rhombohedral Cr2 Mn1 Se6 Si1 (space group R3), -2% biaxial strain in the (0001) plane by MS-PBEl => largest single-site spin moment (m$_{max}$) 4.336 μ_B